First-principles data

elemental silicon-I, (Au_Si + F_i) complex, charge 0, spin 1, about Cs symmetry, nucleus: Au with 5 Si at 2.41 to 2.96 Å and 1 F at 2.50 Å, part of the defect, 2.41 Å from the atom with the most spin; HSE06 (remark: the ground state is unsure); net spin on the atom (in its Voronoi cell) 0.265 electrons; net s spin on the atom (in its PAW sphere) -0.016 electrons; net p spin on the atom (in its PAW sphere) 0.142 electrons; net d spin on the atom (in its PAW sphere) 0.058 electrons